{"formula": "Zn₆S₃Se₂Te", "sg": "Cm", "case": "Cl_S (site 2 of 3), substitution level 1/9", "xc": "OFR2", "remark": "doubtful: it includes the strain energy of another functional's geometry", "substitutional energy [eV]": 1.64}
{"formula": "SrCa₃Hf₄O₁₂", "sg": "Pm", "case": "In_Ca (site 2 of 3), substitution level 1/6", "xc": "DFT (PBEsol)", "substitutional energy [eV]": 5.19}
{"formula": "kesterite Cu₂ZnGeS₄", "sg": "I-4", "case": "Ca_Zn, substitution level 1/5", "xc": "PET-OMat-S (machine-learned potential)", "substitutional energy [eV]": -1.73}
{"formula": "TiRhAs", "sg": "P31m", "case": "W_Ti, substitution level 1/9", "xc": "DFT (PBEsol)", "substitutional energy [eV]": 2.55}